monoclinic ordered Zn0.375Cd0.125Hg0.5Te in Cm, #8 by Stillinger-Weber (force field) → transverse speed of sound in a polycrystal 1.578 km/s, elastic Debye temperature 166.8 K
monoclinic K4CuAgSbBi in Cm, #8 by PET-OMAD-S (machine-learned potential) → transverse speed of sound in a polycrystal 1.528 km/s, elastic Debye temperature 157.8 K
Al4NP3 in R3m by DFT-PBEsol → transverse speed of sound in a polycrystal 4.194 km/s, elastic Debye temperature 534.7 K
monoclinic Co8Ni2Pt in C2/m, #12 by PET-OMat-S (machine-learned potential) → transverse speed of sound in a polycrystal 2.927 km/s, elastic Debye temperature 431.5 K
orthorhombic ZrNbFe2Co2 in Imm2, #44 by PET-OMat-S (machine-learned potential) → transverse speed of sound in a polycrystal 2.827 km/s, elastic Debye temperature 394.7 K
monoclinic AlGaSeSTe in Cc, #9 by SevenNet-0 (machine-learned potential) → transverse speed of sound in a polycrystal 1.827 km/s, elastic Debye temperature 196.8 K
rhombohedral In2CrAlO6 in R3, #146 by DFT-r2SCAN → transverse speed of sound in a polycrystal 3.980 km/s, elastic Debye temperature 601.5 K
AgAu5Cu10 in Immm by PET-MAD-S 1.6 (machine-learned potential) → transverse speed of sound in a polycrystal 1.827 km/s, elastic Debye temperature 254.5 K
orthorhombic Rb2Mg2BiAs in Imma, #74 by PET-OMat-S (machine-learned potential) → transverse speed of sound in a polycrystal 1.701 km/s, elastic Debye temperature 173.3 K
Zn2SnGeO6 in R3 by SevenNet-l3i5+D3(BJ) (machine-learned potential) → transverse speed of sound in a polycrystal 3.560 km/s, elastic Debye temperature 538.6 K
cubic Sr4Po3S in Pm-3m, #221 by DFT-r2SCAN → transverse speed of sound in a polycrystal 1.986 km/s, elastic Debye temperature 195.9 K
monoclinic ordered Mg2TiSi0.5Ge0.5N4 in Pm, #6 by PET-OMat-S+D3(BJ) (machine-learned potential) → transverse speed of sound in a polycrystal 4.438 km/s, elastic Debye temperature 649.5 K
tetragonal Zr5ScSn2 in I4/mmm, #139 by DFT-r2SCAN → transverse speed of sound in a polycrystal 2.537 km/s, elastic Debye temperature 300.1 K
monoclinic Y6P2As3Sb in C2/m, #12 by DFT-PBEsol → transverse speed of sound in a polycrystal 3.085 km/s, elastic Debye temperature 353.2 K
tetragonal Rb2K2Mg4BiSb3 in I4mm, #107 by DFT-PBEsol → transverse speed of sound in a polycrystal 1.893 km/s, elastic Debye temperature 195.2 K
hexagonal KBaMo6Te6 in P-6, #174 by DFT-PBEsol → transverse speed of sound in a polycrystal 1.963 km/s, elastic Debye temperature 220.6 K
Y3LuSc4In2N10 in C2 by MACE-MPA-0 (machine-learned potential) → transverse speed of sound in a polycrystal 4.405 km/s, elastic Debye temperature 618.0 K
monoclinic La8P4SeS2 in C2/m, #12 by PET-OMat-S (machine-learned potential) → transverse speed of sound in a polycrystal 2.518 km/s, elastic Debye temperature 272.9 K
orthorhombic YInIr2O7 in Imma, #74 by SevenNet-l3i5 (machine-learned potential) → transverse speed of sound in a polycrystal 2.987 km/s, elastic Debye temperature 434.6 K
rhombohedral Fe6MnCo2 in R-3, #148 by PET-OMat-S (machine-learned potential) → transverse speed of sound in a polycrystal 3.237 km/s, elastic Debye temperature 475.2 K
La2Lu2Te2SeS in P2/m by DFT-r2SCAN → transverse speed of sound in a polycrystal 2.028 km/s, elastic Debye temperature 223.6 K
orthorhombic Ga5Sb2AsSe3 in Pmm2, #25 by DFT-r2SCAN → transverse speed of sound in a polycrystal 2.170 km/s, elastic Debye temperature 239.5 K
tetragonal CrMo5Ge2 in P-4m2, #115 by SevenNet-l3i5 (machine-learned potential) → transverse speed of sound in a polycrystal 2.592 km/s, elastic Debye temperature 353.5 K
ZnPbSe2 in P4/mmm by DFT-HSE06 → transverse speed of sound in a polycrystal 1.971 km/s, elastic Debye temperature 225.1 K
Li2CdSiTe3Se in Cm by DFT-PBEsol → transverse speed of sound in a polycrystal 1.594 km/s, elastic Debye temperature 175.5 K
monoclinic Sc5Ga2N7 in C2/m, #12 by DFT-PBEsol → transverse speed of sound in a polycrystal 5.203 km/s, elastic Debye temperature 777.9 K
tetragonal Gd4MnFe3Si4 in I-42m, #121 by MACE-MPA-0 (machine-learned potential) → transverse speed of sound in a polycrystal 2.564 km/s, elastic Debye temperature 322.8 K
orthorhombic MgNi2Pd2Ag4 in Immm, #71 by EAM (force field) → transverse speed of sound in a polycrystal 1.966 km/s, elastic Debye temperature 262.0 K
cubic ordered Ta0.75Nb0.25B in Pm-3m, #221 by DFT-PBEsol → transverse speed of sound in a polycrystal 3.814 km/s, elastic Debye temperature 551.1 K
rhombohedral ordered SrIn1.5Ga0.5O4 in R-3m, #166 by DFT-PBEsol → transverse speed of sound in a polycrystal 2.289 km/s, elastic Debye temperature 316.6 K
orthorhombic Ni6TiSi3Ge in Amm2, #38 by MACE-MPA-0 (machine-learned potential) → transverse speed of sound in a polycrystal 3.060 km/s, elastic Debye temperature 442.7 K
tetragonal ordered Hf0.2Zr0.1Ti0.7Zn in I4mm, #107 by PET-OMat-S (machine-learned potential) → transverse speed of sound in a polycrystal 2.556 km/s, elastic Debye temperature 335.3 K